First-principles data

compound	case	functional	remark	result
vacancy-compensated Zn-doped Pca2₁ ZrO2, Zn on 3.12% of cation sites and vacancies on 1.56% of O sites	(001) film, -2% biaxial strain, Zr31ZnO63 SQS cell, homogeneous polarization switching via the tetragonal phase	HSE06 on r2SCAN+rVV10 geometries	not checked against measurements	ferroelectric switching barrier 30.7 meV per formula unit
vacancy-compensated Ga-doped Pca2₁ Hf0.75Zr0.25O2, Ga on 12.5% of cation sites and vacancies on 3.12% of O sites	all stresses relaxed to zero, one SQS model Hf21Zr7Ga4O62, homogeneous (not domain-wall) switching with polar and spacer layers swapped	r2SCAN+rVV10	not checked against measurements	ferroelectric switching barrier 62.5 meV per formula unit; ΔE between final and initial polarization states, E_final − E_initial, with dopants kept on their original sites 49.6 meV per formula unit; ferroelectric polarization P_s along c, half of the total reversal 2P_s 40.5 μC cm⁻²
(Zn, Si)-codoped w-GaN with Zn on 8.33% and Si on 8.33% of cation sites	film orientation (0001), biaxial strain -2%, one Ga40Zn4Si4N48 SQS, switching path: uniform, via layered hexagonal	HSE06 on r2SCAN+rVV10 geometries	not checked against measurements	ferroelectric switching barrier 651.8 meV per formula unit
polar orthorhombic (Pca21) ZrO2 with N on 3.12% of the anion sites and compensating vacancies on 1.56% of the O sites	(111) film at -2% biaxial strain, Zr32O61N2 cell, uniform polarization reversal through the tetragonal structure	LDA	not checked against measurements	ferroelectric switching barrier 26.4 meV per formula unit; ΔE between final and initial polarization states, E_final − E_initial, with dopants kept on their original sites 17.3 meV per formula unit; ferroelectric polarization P_s along c, half of the total reversal 2P_s 53.3 μC cm⁻²